First-principles data

When a neutral Tl-on-Rb antisite in RbTl3I4 (space group Cmmm) (32-atom cell, from the pure elements) is calculated with HSE06 (remark: doubtful: it includes the strain energy of another functional's geometry), the ΔEf is 1.68 eV.
When orthorhombic Au8CuSn2 (space group Immm) is calculated with PBEsol, the density of electronic states g(E) within roughly 0.4 eV on either side of the Fermi level is 0.337 states/eV per atom.
When a neutral Cu vacancy (site 2 of 4) in Ag2Cu7Al3 (space group Imm2) (36-atom cell, from the pure elements) is calculated with r2SCAN, the ΔEf is 0.76 eV.
When substitutional O on the N site in orthorhombic Zr3InN (space group Cmcm) (substitution level 1/6) is calculated with MACE-MPA-0 (machine-learned potential), the ΔE_sub is -1.57 eV.
When the (100) surface of BaCaZnP2 (space group Cmc21) (4.2 Å film) is calculated with optB88-vdW, the electron affinity (EA) is 1.78 eV.
We ran vdW-DF-cx on substitutional Ge on the As site (next to 4 Al) in trigonal ordered Ga0.5Al1.5NAs (space group P3m1) (substitution level 1/8) (remark: doubtful: it includes the strain energy of another functional's geometry) and found that its ΔE_sub is 1.02 eV.
When S substituting for O in CsRbSn2O3 (space group R-3m) (1 in 12) is calculated with r2SCAN, the ΔE_sub is 2.01 eV.
When the (100) surface of Pt4Pd3 (space group Immm) (5.5 Å film) is calculated with PBEsol, the γ_surf is 2.24 J m-2.
We ran r2SCAN-L on Al substituting for Ge in BaPt4Ge12 (space group Im-3) (4.17% Al) and found that its density of electronic states g(E) within roughly 0.4 eV on either side of the Fermi level is 0.487 states/eV per atom.
We ran r2SCAN on monoclinic ThPbI2Br4 (space group Cc) and found that its average distance from I to its 2 nearest neighbors is 3.136 angstrom and its average distance from Br to its 2 nearest neighbors is 2.963 angstrom.
We ran HSE12s on tetragonal Ba4Zn (space group I4/m) and found that its V/N is 53.0 Å³ per atom.
We ran r2SCAN on a neutral vacancy on the Ga sublattice (5-fold site) in tetragonal LaRhGa6 (space group P4/mmm) (periodic cell with 32 atoms) and found that its density of electronic states g(E) within roughly 0.4 eV on either side of the Fermi level is 0.354 states/eV per atom.
When monoclinic Ba2Ir3RhGa10 (space group Cm) is calculated with MACE-MPA-0 (machine-learned potential), the formation energy from the elements is -0.52 eV per atom.
We ran HISS on the (110) surface of NaO3Cl (space group P213) (9.3 Å film) and found that its calculated smallest valence-to-conduction band gap at the same k-point is 7.322 eV.
We ran r2SCAN on a neutral Hf-on-Zr antisite in Hf2ZrN4 (space group Cmcm) (42-atom cell, from the pure elements) and found that its ΔEf is 0.03 eV.
We ran PET-OMat-S (machine-learned potential) on Sb substituting for Te in PbCd3Se3Te (space group Pmm2) (1 in 4) and found that its ΔE_sub is 1.33 eV.